Computed values

* K$_{4}$GeO$_{3}$N$_{2}$H$_{4}$ (P2$_{1}$/c): r²SCAN shifted to the HSE06 gap refractive index along a* (λ = 589 nm) 1.63, b-axis refractive index at 589 nm 1.63, RI at 589 nm (along c) 1.65
* C$_{14}$H$_{17}$NO (P$\bar{1}$): r²SCAN+rVV10 shifted to the HSE06 gap refractive index n at 23° from [010] (λ = 589 nm) 1.63, refractive index at 589 nm at 14° to the c axis 1.87, refractive index n at 28° from [100] (λ = 589 nm) 2.01
* C4H11BBrF4N (P21/m): r²SCAN+rVV10 shifted to the HSE06 gap refractive index n at 46° from [100] (λ = 589 nm) 1.52, b-axis refractive index at 589 nm 1.52, refractive index at 589 nm at 31° to the c axis 1.60
* Rb3WF6 (P4/mnc): r²SCAN+U shifted to the HSE06 gap refractive index perpendicular to the c axis at 589 nm 1.51, RI at 589 nm (along c) 1.52
* TiLaO$_{3}$ (R$\bar{3}$c): r²SCAN+U shifted to the HSE06 gap refractive index perpendicular to the c axis at 589 nm 2.42, RI at 589 nm (along c) 2.56
* InBa$_{2}$SbO (P2$_{1}$/m): r²SCAN+rVV10 shifted to the HSE06 gap refractive index at 589 nm at 47° to the c axis 2.87, refractive index n at 32° from [100] (λ = 589 nm) 3.38, b-axis refractive index at 589 nm 3.83
* La8Si5ON14 (P-1): r²SCAN shifted to the HSE06 gap refractive index at 589 nm at 17° to the c axis 2.49, refractive index n at 47° from [010] (λ = 589 nm) 2.51, refractive index n at 29° from [100] (λ = 589 nm) 2.54
* Ca2AgO3 (C2/m): r²SCAN shifted to the HSE06 gap b-axis refractive index at 589 nm 0.74, refractive index at 589 nm at 34° to the c axis 1.96, refractive index n at 22° from [100] (λ = 589 nm) 2.56
* C$_{17}$H$_{11}$NO (P$\bar{1}$): r²SCAN+rVV10 shifted to the HSE06 gap refractive index n at 26° from [100] (λ = 589 nm) 1.54, refractive index at 589 nm at 10° to the c axis 2.17, refractive index n at 41° from [010] (λ = 589 nm) 2.45
* MnFrBr$_{3}$ (P6$_{3}$/mmc): r²SCAN+U+rVV10 shifted to the HSE06 gap refractive index perpendicular to the c axis at 589 nm 1.89, RI at 589 nm (along c) 1.91
* MoK$_{2}$O$_{4}$ (C2/m): r²SCAN shifted to the HSE06 gap refractive index at 589 nm nearly normal to the ab plane 1.77, b-axis refractive index at 589 nm 1.79, refractive index n at 9° from [100] (λ = 589 nm) 1.79
* V3O4F2 (C2/m): r²SCAN+U shifted to the HSE06 gap refractive index n for 589 nm light polarised nearly normal to the b–c plane 2.51, refractive index at 589 nm at 9° to the c axis 2.77, b-axis refractive index at 589 nm 3.84
* Cs$_{2}$H$_{2}$As$_{2}$O$_{7}$ (C2/c): r²SCAN shifted to the HSE06 gap refractive index n for 589 nm light polarised nearly normal to the b–c plane 1.60, b-axis refractive index at 589 nm 1.64, refractive index at 589 nm at 9° to the c axis 1.65
* Sn$_{2}$Zn$_{2}$Na$_{3}$Rb (Pm): r²SCAN shifted to the HSE06 gap refractive index at 589 nm at 25° to the c axis 4.45, refractive index n at 11° from [100] (λ = 589 nm) 3.58, b-axis refractive index at 589 nm 4.19
* Rb5NbS4F2 (Amm2): r²SCAN+rVV10 shifted to the HSE06 gap n (E ∥ a, λ = 589 nm) 1.91, b-axis refractive index at 589 nm 1.90, RI at 589 nm (along c) 1.92
* Bi$_{2}$SF$_{4}$ (P4$_{2}$/mnm): r²SCAN shifted to the HSE06 gap refractive index perpendicular to the c axis at 589 nm 3.07, RI at 589 nm (along c) 2.64